Calculated properties

With r2SCAN, we obtain for V3Ni [Pm-3n] a polycrystalline Poisson's ratio ν (Hill average) of 0.291, a vL (polycrystal) of 7.092 km/s, a transverse elastic wave velocity in the polycrystal of 3.849 km/s and a Debye temperature ΘD from the average sound velocity of 551.7 K. With r2SCAN, we obtain for TaRhCu4 [F-43m] a polycrystalline Poisson's ratio ν (Hill average) of 0.320, a vL (polycrystal) of 5.315 km/s, a transverse elastic wave velocity in the polycrystal of 2.732 km/s and a Debye temperature ΘD from the average sound velocity of 391.8 K. Calculations on V6RhNi [Pm-3] with HSE06 yield a polycrystalline Poisson's ratio ν (Hill average) of 0.294, a vL (polycrystal) of 7.131 km/s, a transverse elastic wave velocity in the polycrystal of 3.853 km/s and a Debye temperature ΘD from the average sound velocity of 548.4 K. Calculations on Mg2Pd6B [Fm-3m] with PET-OMat-S (machine-learned potential) yield a polycrystalline Poisson's ratio ν (Hill average) of 0.327, a vL (polycrystal) of 4.912 km/s, a transverse elastic wave velocity in the polycrystal of 2.492 km/s and a Debye temperature ΘD from the average sound velocity of 338.0 K. Calculations on I1 K2 O6 Y1 [#225] with PBEsol yield a polycrystalline Poisson's ratio ν (Hill average) of 0.241, a vL (polycrystal) of 6.984 km/s, a transverse elastic wave velocity in the polycrystal of 4.078 km/s and a Debye temperature ΘD from the average sound velocity of 560.6 K. Calculations on Ta3Pt [Pm-3n] with MACE-MPA-0 (machine-learned potential) yield a polycrystalline Poisson's ratio ν (Hill average) of 0.345, a vL (polycrystal) of 4.982 km/s, a transverse elastic wave velocity in the polycrystal of 2.421 km/s and a Debye temperature ΘD from the average sound velocity of 314.5 K. Calculations on Ba1 Pd1 Sr3 [#221] with HISS yield a polycrystalline Poisson's ratio ν (Hill average) of 0.258. Calculations on Hf2Rh6C [Fm-3m] with PBEsol yield a polycrystalline Poisson's ratio ν (Hill average) of 0.301, a vL (polycrystal) of 5.607 km/s, a transverse elastic wave velocity in the polycrystal of 2.989 km/s and a Debye temperature ΘD from the average sound velocity of 414.0 K. Calculations on Ir1 Mo1 Nb1 Zr1 [#216] with PBEsol yield a polycrystalline Poisson's ratio ν (Hill average) of 0.309. Calculations on perovskite CsCaH3 [Pm-3m] with LDA yield a polycrystalline Poisson's ratio ν (Hill average) of 0.186, a vL (polycrystal) of 4.236 km/s, a transverse elastic wave velocity in the polycrystal of 2.630 km/s and a Debye temperature ΘD from the average sound velocity of 329.9 K. With PBEsol, we obtain for Ge6 Ir7 Y4 [#229] a polycrystalline Poisson's ratio ν (Hill average) of 0.247. Calculations on CaP2 [P21/m] with r2SCAN yield a polycrystalline Poisson's ratio ν (Hill average) of 0.244, a vL (polycrystal) of 6.248 km/s, a transverse elastic wave velocity in the polycrystal of 3.636 km/s and a Debye temperature ΘD from the average sound velocity of 439.5 K. With MACE-MPA-0 (machine-learned potential), we obtain for Co1 Nb3 [#223] a polycrystalline Poisson's ratio ν (Hill average) of 0.352, a vL (polycrystal) of 5.859 km/s, a transverse elastic wave velocity in the polycrystal of 2.802 km/s and a Debye temperature ΘD from the average sound velocity of 370.5 K. With PBEsol, we obtain for Mo5 Ta3 [#229] a polycrystalline Poisson's ratio ν (Hill average) of 0.326, a vL (polycrystal) of 5.438 km/s, a transverse elastic wave velocity in the polycrystal of 2.764 km/s and a Debye temperature ΘD from the average sound velocity of 365.6 K. With PBEsol, we obtain for Co5 Cr2 Ni1 [#139] (remark: doubtful) a polycrystalline Poisson's ratio ν (Hill average) of 0.218, a vL (polycrystal) of 6.953 km/s, a transverse elastic wave velocity in the polycrystal of 4.173 km/s and a Debye temperature ΘD from the average sound velocity of 630.3 K. Calculations on Co6 Sc4 Ta1 Zr1 [#139] with PBEsol yield a polycrystalline Poisson's ratio ν (Hill average) of 0.311, a vL (polycrystal) of 5.336 km/s, a transverse elastic wave velocity in the polycrystal of 2.792 km/s and a Debye temperature ΘD from the average sound velocity of 379.1 K.